Calculated properties

Crystal	Symmetry	Theory	Bulk elastic modulus [GPa]
Al1 Ge1 In1 Li1 Sb1	R3m, no. 160	r2SCAN+rVV10	53
N1 P6 Y8	Fm$\bar{3}$m, no. 225	DFT (r2SCAN)	88
Mo1 N1 O4 P1	P4/n, no. 85	r2SCAN+rVV10	57
O5 Pt2 Zn1	Pmn2$_{1}$, no. 31	DFT (PBEsol)	208
Be2 Po1 Te1	P$\bar{4}$m2, no. 115	r2SCAN+rVV10	57
AlBAs2	I-42d	DFT (r2SCAN)	101
C5 Mo1 Ti4	I4/m, no. 87	DFT (PBEsol)	291
Sc1 Se4 Sn1 Y1	R3m, no. 160	r2SCAN+rVV10	36
In1 Mg2	P$\bar{6}$2m, no. 189	DFT (r2SCAN)	46
Ge2 Nd2 O7	Fd$\bar{3}$m, no. 227	DFT (r2SCAN)	202
orthorhombic BiSbSe$_{3}$	Pnma, no. 62	r2SCAN+rVV10	30
Li1 Rh1 Sn1 Zr1	F$\bar{4}$3m, no. 216	r2SCAN+rVV10	138